First-principles data

non-crystalline In2O3, O atom (neighbours In at 2.08 Å (which has 5 O), In at 2.14 Å (6 O), In at 2.18 Å (6 O), In at 2.41 Å (6 O)), defect-free quenched configuration #1, spectral broadening 1 eV, measured ZnO peak used as the energy calibration standard by LAK with a full core hole on r2SCAN geometries (remark: not checked against measurements; a learned potential made the glass) => X-ray absorption cross-section σ at O K-edge peak 1 of 2 1.28 Mb, O K-edge XAS peak cross-section (peak 2 of 2) 0.70 Mb
amorphous In-Ga-Zn oxide (In:Ga:Zn = 4:1:1), O atom (neighbours Zn at 2.05 Å (which has 4 O), In at 2.07 Å (6 O), In at 2.12 Å (6 O)), defect-free, quenched sample 4, 1 eV broadening, energy scale calibrated to ZnO's measured peak by r2SCAN with a full core hole (remark: not checked against measurements; a learned potential made the glass) => X-ray absorption cross-section σ at O K-edge peak 1 of 3 1.36 Mb, O K-edge XAS peak cross-section (peak 2 of 3) 0.54 Mb, σ_peak (O K-edge XAS, peak 3 of 3) 0.49 Mb
amorphous Ga2O3, mean spectrum of 8 random O atoms, defect-free, quenched sample 1, 1 eV broadening, energy scale calibrated to ZnO's measured peak by r2SCAN with half a core hole (remark: not checked against measurements; a learned potential made the glass) => X-ray absorption cross-section σ at O K-edge peak 1 of 2 0.90 Mb, O K-edge XAS peak cross-section (peak 2 of 2) 1.07 Mb
amorphous InGaO_x (In/Ga = 1/1), O atom (neighbours Ga at 1.82 Å (which has 4 O), Ga at 1.90 Å (4 O), In at 2.25 Å (5 O), In at 2.56 Å (7 O); 2.57 Å from the defect) at an O vacancy (charge +2; the missing O was bonded to 2 In and 1 Ga; nearest metals Ga at 2.5 Å, In at 2.5 Å, In at 2.6 Å, Ga at 2.7 Å and In at 3.4 Å), spectrum broadened by 1 eV, photon energies calibrated using the experimental ZnO peak by LAK with a full core hole on r2SCAN geometries (remark: not checked against measurements; a learned potential made the glass) => X-ray absorption cross-section σ at O K-edge peak 1 of 4 1.06 Mb, O K-edge XAS peak cross-section (peak 2 of 4) 0.84 Mb, σ_peak (O K-edge XAS, peak 3 of 4) 0.55 Mb, σ_abs at the 4th of 4 O K-edge maxima 0.34 Mb